First-principles data

compound & space group & system & method & remark & result \\
\hline
Y$_2$GeTe$_4$ & R$\bar{3}$m & - & r²SCAN+D4 & - & total magnetic moment per atom 0.00 μB per atom \\
Ti$_9$In$_4$C$_6$ & P6$_3$/mmc & - & DFT-r2SCAN & - & volume per atom 14.0 Å^3/atom \\
Ba$_4$SrGe$_3$ & I4/mcm & - & DFT-PBEsol & - & volume per atom 35.4 Å^3/atom \\
Li$_3$CuF$_6$ & Ia$\bar{3}$ & - & r²SCAN+U & - & maximum local magnetic moment 1.23 μ_B; volume magnetization μ$_{0M}$ 0.00 T; E(lowest non-FM order) − E(FM) -3 meV per magnetic atom \\
Y6Zr21C26 & Fm-3m & - & DFT-PBEsol & - & volume per atom 13.5 Å^3/atom \\
Be15Al4O21 & Cm & - & DFT-r2SCAN & - & ion-clamped dielectric constant (r²SCAN) 2.95 \\
Pb7LaGdTh7Cl48 & P3 & - & r²SCAN+rVV10 & - & shear elastic modulus 8 GPa; tensile modulus 21 GPa \\
NaTaPd$_6$ & P4/mmm & - & DFT-r2SCAN & - & energy relative to competing phases -6 meV/atom; N(E$_F$) 0.60 per eV per atom \\
KIrTe$_3$ & P2$_1$/m & (001) surface plane & r²SCAN+rVV10 & - & specific surface energy 0.44 J m-2 \\
Cs$_2$NaVTe$_4$ & Fddd & - & r²SCAN+rVV10 & - & ΔE$_f$ -0.89 eV per atom \\
Y$_3$IrO$_6$ & R$\bar{3}$ & - & DFT-HSE06 & - & calculated band-gap energy 3.92 eV \\
Hf$_4$Ga$_3$ & I$\bar{4}$3d & - & DFT-r2SCAN & - & shear elastic modulus 58 GPa; tensile modulus 151 GPa \\
FeCo$_{47}$Si$_{23}$B & P1 & - & DFT-r2SCAN & - & bulk modulus B$_0$ 225 GPa \\
CaMg$_3$Te$_4$ & R$\bar{3}$m & - & DFT-r2SCAN & - & bulk modulus B$_0$ 47 GPa \\
Ir$_3$Ge$_7$ & Im$\bar{3}$m & - & DFT-r2SCAN & - & crystal density 10.92 g cm⁻³; energy relative to competing phases 8 meV/atom; cohesive energy E$_c$ 5.07 eV per atom; N(E$_F$) 0.07 per eV per atom \\
Li$_3$RuIr$_6$ & P$\bar{6}$m2 & - & r²SCAN+rVV10 & - & shear elastic modulus 101 GPa; tensile modulus 256 GPa \\
Co$_3$CuSi$_4$ & R3 & isolated Sb solute atom & DFT-r2SCAN & - & Sb solution energy E$_{sol}$ 2.62 eV; Sb solution enthalpy at saturation 2.62 eV; ΔV per Sb atom 10.8 Å³; solution enthalpy difference (at saturation minus from the element) 0.00 eV \\
Sm$_4$Re$_3$Al$_5$ & P2$_1$/m & nonmagnetic calculation & DFT-r2SCAN & - & ΔE$_f$ -0.38 eV per atom \\
CsScTeSe & C2/c & - & r²SCAN+rVV10 & - & ΔE$_f$ -1.58 eV per atom \\
SnGeO$_4$ & P2$_1$/c & - & DFT-HSE06 & - & calculated minimum direct band gap 3.01 eV; calculated SOC-corrected band gap 3.01 eV \\
Zn2Mo3O8 & R-3m & - & DFT-r2SCAN & - & ΔE$_f$ -1.97 eV per atom \\
Cu$_2$ZnSiSeS$_3$ & Cm & - & r²SCAN, without spin-orbit coupling, over all directions & - & electron effective mass 0.23 m₀ \\
Zr3SbO8 & P1 & - & DFT-r2SCAN & - & crystal density 5.98 g cm⁻³; cohesive energy E$_c$ 6.64 eV per atom \\
Ag$_2$SiS$_3$ & Cc & (110) surface plane & r²SCAN+rVV10 & may be polar & specific surface energy 0.51 J m-2 \\
ThCo5P3H & Cmcm & elements: metals & DFT-r2SCAN & another defect is cheaper & ΔE for the lowest-energy site swap of two unlike atoms 4.39 eV \\
Nd$_7$B$_8$C$_8$Te$_2$SeS$_2$ & P1 & - & r²SCAN+rVV10 & - & volume per atom 15.3 Å^3/atom \\
Ba$_2$CaB$_2$N$_4$ & Cmmm & - & r²SCAN+rVV10 & - & volume per atom 17.1 Å^3/atom \\
Sc$_2$Co$_3$Ga & P$\bar{3}$m1 & (11$\bar{2}$0) surface plane & DFT-r2SCAN & - & workfunction 4.00 eV \\
BaSrGaSbO$_6$ & F$\bar{4}$3m & - & r²SCAN+rVV10 & - & ΔE$_f$ -2.52 eV per atom \\
Zr$_3$C$_2$As$_2$ & P$\bar{3}$m1 & - & DFT-r2SCAN & - & shear elastic modulus 86 GPa; tensile modulus 219 GPa \\
Nb12Al3C8 & P63/mcm & - & DFT-r2SCAN & - & volume per atom 13.4 Å^3/atom \\
CsSbSe$_2$ & C2/c & - & DFT-r2SCAN & - & ΔE$_f$ -0.83 eV per atom \\